Calculated properties

crystal	space group	theory	mean distance from Ru to its 9 nearest neighbours [Å]
orthorhombic Fe3RuGa12	Amm2, no. 38	DFT-HSE06	2.522